Formula & Case & Functional & Remark & Bader charge of the kicked Si (before the kick) [e] & Mean Bader charge of the Si bonded to it (before the kick) [e] \\
\hline
slab of Si(100)-(2×1) with each dimer atom capped by one H and 5.1 caps per nm² subsequently exchanged for F & recoil ejection of SiF from the surface, SiF group with 3 Si–Si bonds to the solid and its Si at 1.52 Å below the outermost atom, launched as a whole along the outward normal, 1.18 nm² surface cell, T = 0 K & r²SCAN & Bader's method divides the host's own bonds unreliably & 0.80 & 0.20 \\